DFT results

HfRhIrSn (space group F-43m) by DFT (LDA) => mean density of states in a window of roughly ±0.2 eV centred on E$_{F}$ 0.752 states/eV per atom, average Fermi velocity 3.516 10⁵ m/s